Calculations on a Si atom (bonded to 4 Si at 2.36 to 2.63 Å; 2.1 Å from the defect's centre; 3.4 Å into the Si from the interface) at a Si vacancy (charge -1; spin moment 1 μB; 2.1 Å into the Si from the interface) in a stack of SiO₂/Si(001) stack under +1.5% biaxial strain (tensile) with PBEsol ΔSCF on HSE06 geometries (remark: atoms' shifts narrowly missed their lab check; one small model of the interface; the mean of any spin-split line; atoms move off their sites; the frozen core made Si's shifts 12% too large in test molecules) yield a BE(Si 2p) − mean BE(Si 2p inside defect-free Si) of -0.74 eV.

Calculations on a Si atom (bonded to 1 H at 1.46 Å, 2 O at 1.63 to 1.64 Å and 1 C at 1.88 Å; 1.7 Å from the defect's centre; 0.7 Å into the amorphous SiO2 from the interface) at an O vacancy (charge +2; 1.7 Å into the amorphous SiO2 from the interface) in a stack of SiO2 on 4H-SiC(11-20) with HSE06 ΔSCF (remark: atoms' shifts narrowly missed their lab check; one small model of the interface; a bond of the stack has broken; the frozen core made Si's shifts 12% too large in test molecules) yield a Si 2p binding energy shift with respect to the same atom without the defect of 0.50 eV.

Calculations on a Si atom (bonded to 1 H at 1.58 Å, 1 O at 1.66 Å, 1 F at 1.70 Å and 2 Si at 2.34 to 2.39 Å; bonded to the added F; 0.9 Å into the Si from the interface) at a regular Si-Si bond with added F (charge -1; 1.0 Å into the Si from the interface) in a stack of Si₄O₅N₂/Si(001) with PBEsol ΔSCF on HSE06 geometries (remark: atoms' shifts narrowly missed their lab check; one small model of the interface; atoms move off their sites; a bond of the stack has broken; the frozen core made Si's shifts 12% too large in test molecules) yield a Si 2p binding energy shift with respect to the same atom without the defect of -0.62 eV, an initial-state part of the defect-induced Si 2p BE shift (same atom, with vs. without the defect) of -0.97 eV and a final-state component of the Si 2p CLS vs. the same atom in the defect-free cell of 0.35 eV.